Calculated properties

We ran PBEsol ΔSCF on r²SCAN+rVV10 geometries on a C atom (in CH3; bonded to 3 H, and to Si of the surface) of reacted AlMe2Cl (split into CH3AlCl (on Ge and Si) and CH3 (on Si)) on buckled-dimer Si$_{0.5}$Ge$_{0.5}$(100)p(2×2) surface without adsorbates (adsorbate coverage of 0.82 per nm²) (remark: its lab check passed, but had no case like this; one random arrangement of the alloy; other products may be lower) and found that its C 1s binding energy (referenced to the vacuum level of the adsorbate-free surface, calibrated to one measured line) is 288.83 eV.
We ran HSE06 on r²SCAN+rVV10 geometries on antipolar orthorhombic (Pbca) ZrO2 with Ca on 3.12% of the cation sites and Nb on 6.25% of the cation sites (stress-free, one quasi-random Zr29Nb2CaO64 cell) (remark: not checked against measurements) and found that its offset of the highest occupied level from that of the polar Pca2_1 phase, aligned at the anions is -0.09 eV and its anion-aligned conduction band edge, with the polar Pca21 phase's conduction band edge as zero is -0.03 eV.